DFT results

- Ca2BO3Cl (P21/c, no. 14): DFT (r2SCAN) phonon cutoff frequency 1354 cm^-1, frequency of the highest longitudinal optical (LO) mode at the Γ point 1354 cm^-1, average phonon frequency 417 cm^-1, Debye temperature from the mean lattice vibrational frequency 799 K, largest gap in the phonon spectrum 264 cm^-1, energy of zero-point lattice vibrations 77.5 meV per atom
- K3NpO4(OH)2·2H2O (P21/c, no. 14): DFT (r2SCAN) phonon cutoff frequency 3560 cm^-1, average phonon frequency 753 cm^-1, Debye temperature from the mean lattice vibrational frequency 1444 K, largest gap in the phonon spectrum 1244 cm^-1, energy of zero-point lattice vibrations 140.0 meV per atom, cV(298 K) 0.580 J/(g K)
- BiLaO3 (R3c, no. 161): DFT (r2SCAN) phonon cutoff frequency 548 cm^-1, frequency of the highest longitudinal optical (LO) mode at the Γ point 548 cm^-1, average phonon frequency 245 cm^-1, Debye temperature from the mean lattice vibrational frequency 470 K, largest gap in the phonon spectrum 21 cm^-1, energy of zero-point lattice vibrations 45.6 meV per atom
- NbZrO4 (P21/c, no. 14): DFT (r2SCAN) (remark: has imaginary modes; may be too low, without LO-TO splitting) phonon cutoff frequency 718 cm^-1
- BaSb2O6 (barium antimonate) (P-31m, no. 162): DFT (r2SCAN) phonon cutoff frequency 681 cm^-1, frequency of the highest longitudinal optical (LO) mode at the Γ point 681 cm^-1, average phonon frequency 368 cm^-1, Debye temperature from the mean lattice vibrational frequency 706 K, largest gap in the phonon spectrum 102 cm^-1, energy of zero-point lattice vibrations 68.4 meV per atom
- Bi4MgO9 (P2/c): DFT (r2SCAN) phonon cutoff frequency 671 cm^-1, average phonon frequency 299 cm^-1, Debye temperature from the mean lattice vibrational frequency 573 K, largest gap in the phonon spectrum 0 cm^-1, energy of zero-point lattice vibrations 55.5 meV per atom, cV(298 K) 0.283 J/(g K)
- MgRh2IrO6 (R3): DFT (r2SCAN) phonon cutoff frequency 654 cm^-1, average phonon frequency 399 cm^-1, Debye temperature from the mean lattice vibrational frequency 765 K, largest gap in the phonon spectrum 40 cm^-1, energy of zero-point lattice vibrations 74.2 meV per atom, cV(298 K) 0.349 J/(g K)
- Tl3Co(NO2)6 (thallium cobaltinitrite) (Fm-3, no. 202): r²SCAN+U phonon cutoff frequency 1441 cm^-1, frequency of the highest longitudinal optical (LO) mode at the Γ point 1431 cm^-1, average phonon frequency 483 cm^-1, Debye temperature from the mean lattice vibrational frequency 926 K, largest gap in the phonon spectrum 494 cm^-1, energy of zero-point lattice vibrations 89.8 meV per atom
- Ge2ON2 (Cmc21): DFT (r2SCAN) phonon cutoff frequency 961 cm^-1, frequency of the highest longitudinal optical (LO) mode at the Γ point 961 cm^-1, average phonon frequency 463 cm^-1, Debye temperature from the mean lattice vibrational frequency 888 K, largest gap in the phonon spectrum 250 cm^-1, energy of zero-point lattice vibrations 86.1 meV per atom
- Tm2V2O7 (Fd-3m): r²SCAN+U phonon cutoff frequency 788 cm^-1, average phonon frequency 337 cm^-1, Debye temperature from the mean lattice vibrational frequency 646 K, largest gap in the phonon spectrum 62 cm^-1, energy of zero-point lattice vibrations 62.6 meV per atom, cV(298 K) 0.389 J/(g K)
- CdSbS2Cl (Pnma, no. 62): DFT (r2SCAN) phonon cutoff frequency 340 cm^-1, frequency of the highest longitudinal optical (LO) mode at the Γ point 340 cm^-1
- Cd2MgO3 (P-3m1, no. 164): DFT (r2SCAN) phonon cutoff frequency 575 cm^-1, frequency of the highest longitudinal optical (LO) mode at the Γ point 573 cm^-1, average phonon frequency 273 cm^-1, Debye temperature from the mean lattice vibrational frequency 524 K, largest gap in the phonon spectrum 0 cm^-1, energy of zero-point lattice vibrations 50.8 meV per atom
- ZnMnGa4Se8 (C2): r²SCAN+rVV10 phonon cutoff frequency 273 cm^-1, frequency of the highest longitudinal optical (LO) mode at the Γ point 271 cm^-1, average phonon frequency 161 cm^-1, Debye temperature from the mean lattice vibrational frequency 308 K, largest gap in the phonon spectrum 0 cm^-1, energy of zero-point lattice vibrations 29.9 meV per atom
- TlBiTe2 (thallium bismuth telluride) (R-3m, no. 166): r²SCAN+rVV10 phonon cutoff frequency 135 cm^-1, frequency of the highest longitudinal optical (LO) mode at the Γ point 130 cm^-1, average phonon frequency 70 cm^-1, Debye temperature from the mean lattice vibrational frequency 135 K, largest gap in the phonon spectrum 0 cm^-1, energy of zero-point lattice vibrations 13.1 meV per atom
- antiperovskite CuCo3N: DFT (r2SCAN) phonon cutoff frequency 697 cm^-1, average phonon frequency 284 cm^-1, Debye temperature from the mean lattice vibrational frequency 544 K, largest gap in the phonon spectrum 254 cm^-1, energy of zero-point lattice vibrations 52.8 meV per atom, cV(298 K) 0.408 J/(g K)
- NiGeO3 (R-3, no. 148): r²SCAN+U phonon cutoff frequency 727 cm^-1, frequency of the highest longitudinal optical (LO) mode at the Γ point 710 cm^-1, average phonon frequency 405 cm^-1, Debye temperature from the mean lattice vibrational frequency 777 K, largest gap in the phonon spectrum 14 cm^-1, energy of zero-point lattice vibrations 75.3 meV per atom
- MgB2C2 (Pnnm, no. 58): DFT (r2SCAN) phonon cutoff frequency 1275 cm^-1, frequency of the highest longitudinal optical (LO) mode at the Γ point 1275 cm^-1, average phonon frequency 664 cm^-1, Debye temperature from the mean lattice vibrational frequency 1274 K, largest gap in the phonon spectrum 0 cm^-1, energy of zero-point lattice vibrations 123.5 meV per atom
- Sr6Te5Se (C2/m, no. 12): r²SCAN+rVV10 phonon cutoff frequency 174 cm^-1, frequency of the highest longitudinal optical (LO) mode at the Γ point 174 cm^-1, average phonon frequency 101 cm^-1, Debye temperature from the mean lattice vibrational frequency 194 K, largest gap in the phonon spectrum 0 cm^-1, energy of zero-point lattice vibrations 18.8 meV per atom
- NaErO2 (C2/c): DFT (r2SCAN) phonon cutoff frequency 598 cm^-1, frequency of the highest longitudinal optical (LO) mode at the Γ point 595 cm^-1, average phonon frequency 284 cm^-1, Debye temperature from the mean lattice vibrational frequency 545 K, largest gap in the phonon spectrum 14 cm^-1, energy of zero-point lattice vibrations 52.8 meV per atom
- In4GeSb2Te (I-42m, no. 121): r²SCAN+rVV10 (remark: may be too low, without LO-TO splitting) phonon cutoff frequency 236 cm^-1
- SiH2 (P21/m, no. 11): r²SCAN+rVV10 phonon cutoff frequency 2222 cm^-1, frequency of the highest longitudinal optical (LO) mode at the Γ point 2217 cm^-1, average phonon frequency 846 cm^-1, Debye temperature from the mean lattice vibrational frequency 1623 K, largest gap in the phonon spectrum 1213 cm^-1, energy of zero-point lattice vibrations 157.3 meV per atom
- Ga4HgSb4Te (R3m, no. 160): r²SCAN+rVV10 (remark: may be too low, without LO-TO splitting) phonon cutoff frequency 229 cm^-1
- LiEuP4O12 (C2/c): DFT (r2SCAN) phonon cutoff frequency 1332 cm^-1, frequency of the highest longitudinal optical (LO) mode at the Γ point 1318 cm^-1, average phonon frequency 524 cm^-1, Debye temperature from the mean lattice vibrational frequency 1005 K, largest gap in the phonon spectrum 108 cm^-1, energy of zero-point lattice vibrations 97.4 meV per atom
- ordered Hf0.875Zr0.125O2 (I-4m2, no. 119): DFT (r2SCAN) phonon cutoff frequency 731 cm^-1, average phonon frequency 359 cm^-1, Debye temperature from the mean lattice vibrational frequency 689 K, largest gap in the phonon spectrum 0 cm^-1, energy of zero-point lattice vibrations 66.8 meV per atom, cV(298 K) 0.284 J/(g K)